## amorphous HfO2 with 6.7 OH per nm², reaction O-H* + Si2Cl6 → O-Si(SiCl3)Cl2* + HCl (first ligand exchange; SiCl3 = trichlorosilyl), 1.19 nm² cell
RPBE//r2SCAN+rVV10 results
remark: r2SCAN+rVV10 missed its lab check on barriers; a lower path may exist; one patch of a glass that a learned potential made; other bonds change too; the saddle covers only part of the step
transition-state energy above the adsorbed reactants: 0.19 eV
transition state energy ETS referenced to the non-interacting reactants: 0.44 eV
backward barrier, taken as the largest minimum-to-saddle rise: 0.07 eV
overall kinetic barrier (largest E_later − E_earlier over all pairs of states, counting desorption): 0.44 eV

## beta-silicon nitride, C-for-Si substitution (C_Si), net spin 0 μB at charge 0 and 1 μB at charge -1
r2SCAN results
remark: one charge is never the lowest (negative U)
mass-weighted lattice relaxation ΔQ between the 0 and -1 charge states: 3.16 amu^½ Å
largest shift in atomic position between the relaxed 0 and -1 charge states: 0.47 angstrom